We ran DFT-LDA on perovskite SrTiO3 with 4 Sr replaced by Ca in a supercell of 8 formula units (one quasi-random cell, (001) film at -1% biaxial strain, space group Pm) (remark: not checked against measurements; for one orientation of the dopants) and found that its average in-plane stress (tensile positive) is -3.2 GPa.